Calculated properties

Pt2Sn3 (P2_1/m, No. 11) / r2SCAN+rVV10 (remark: doubtful: it includes the strain energy of another functional's geometry) / ΔE (vs. P63/mmc phase) 72.92 meV atom⁻¹
1T-tantalum ditelluride (P-3m1, No. 164) / LDA (remark: doubtful: it includes the strain energy of another functional's geometry) / ΔE (vs. P63/mmc phase) 14.00 meV atom⁻¹
Mn3Sn (Fm-3m, No. 225) / SevenNet-0 (machine-learned potential) (remark: not the ground state) / ΔE (vs. P63/mmc phase) 52.27 meV atom⁻¹
Cu3Bi (I4/mmm) / PET-OMAD-S (machine-learned potential) / ΔE (vs. P63/mmc phase) 100.6 meV atom⁻¹
zinc-blende molybdenum mononitride / HSE06 (remark: doubtful: it includes the strain energy of another functional's geometry) / ΔE (vs. P63/mmc phase) 482.7 meV atom⁻¹
alpha-nitrogen (Pa-3, No. 205) / LDA / ΔE (vs. P63/mmc phase) -10.88 meV atom⁻¹
LiS (lithium disulfide) (F-43m, No. 216) / WC (remark: doubtful: it includes the strain energy of another functional's geometry) / ΔE (vs. P63/mmc phase) 679.4 meV atom⁻¹
Cu2In (I4/mmm) / MS-B86bl (remark: doubtful: it includes the strain energy of another functional's geometry) / ΔE (vs. P63/mmc phase) -34.91 meV atom⁻¹